DFT results

crystal; symmetry; theory; remark; calculated Eg sampled on the k-grid (possibly larger than the full-zone gap, set to 0 when less than 0.1 eV) [eV]
Co6 Fe1 Nb6 Zn16; Fm-3m; GGA-PBE; -; 0.00
Ba1 Cr2 O7 Y2; C2/m; PBE+U; -; 2.98
SrSb2Cr2O8; R-3; r²SCAN; -; 0.89
Cr4 Fe8 Y1; I4/mmm; GGA-PBE; -; 0.00
CoTaO4; I41md; r²SCAN; -; 0.80
Ni1 O5 Zr2; Cmcm; r²SCAN; -; 2.24
Eu1 Ge4 Pd4 Y3; Pmmn; PBE+U; -; 0.00
Fe1 Mg3 Ni8 O16; R3m; PBE+U; -; 0.00
Cr1 Ga2 O8 Sr3; P2_1; PBE+U; -; 0.73
NaV3O8; P21/m; r²SCAN; -; 1.75
BaBi2Co2O7; C2; PBE+U; -; 1.55
Fe1 Ge4 O12 Y2; P-1; r²SCAN; -; 0.47
O8 Os1 Sr4 V1; Cmmm; PBE+U; -; 0.00
Er1 Ni2 Sn1; P6_3/mmc; GGA-PBE; 4f levels left out; 0.00
Au1 C2 Fe4 P1; I4/mcm; GGA-PBE; -; 0.00
Cs2 Cu1 F6 Ni1; P4/mmm; r²SCAN; -; 0.00
Cs1 Ni2 O3; C2/m; PBE+U; -; 0.32
Ge7 Ni16 Ta6; Fm-3m; GGA-PBE; -; 0.00
C7 Eu2 Re1 Tm1; Cmcm; PBE+U; 4f levels left out; 0.00
Cr1 O6 Sc1 W1; P321; r²SCAN; -; 1.71
As2 O8 V3; P-1; r²SCAN; -; 0.46
F6 Ga1 Mn1 Rb1; Imma; PBE+U; -; 3.10
F9 Li1 Mn2 Pb1; C2/c; r²SCAN; -; 0.25
LiPtNiF6; P42nm; PBE+U; -; 0.42
F6 K2 Ni1 Zn1; P4/mmm; PBE+U; -; 4.14
Cs1 Fe1 Mn1 O4; Cm; PBE+U; -; 0.77
Ba1 Cd2 Cr6 O12; P-6; PBE+U; -; 1.81
Co1 O14 P4 V2; P-1; PBE+U; -; 1.97
Cr1 F5 O1 V1; P1; PBE+U; -; 2.41
B1 Ni1 O3 Rb1; P2_12_12_1; PBE+U; -; 3.77
Fe5CdO8; I-4m2; PBE+U; -; 1.71
Cr3Nb5VO21; Cm; r²SCAN; -; 0.00